With r2SCAN+rVV10, we obtain for the (111) surface of polar orthorhombic (Pca21) ZrO2 (polar axis c, bare, lowest termination found, mean of both sides, with O²⁻ added on the polarization's positive face and O²⁻ taken off on its negative one) (remark: not checked against measurements) a surface energy of 1.51 J/m².
Calculations on the (101) surface of polar orthorhombic (Pca21) HfO2 (polar axis c, bare, lowest termination found, mean of both sides, with O²⁻ added on the polarization's positive face and O²⁻ taken off on its negative one) with r2SCAN+rVV10 (remark: not checked against measurements) yield a surface energy of 2.17 J/m².
Calculations on the (100) surface of tetragonal (P42/nmc) Hf0.5Zr0.5O2 (indexed on the primitive cell, with water at a chemical potential of -1.5 eV from a free molecule's energy at 0 K, lowest termination found) with r2SCAN+rVV10 (remark: this method missed its lab check) yield a surface energy of 1.55 J/m².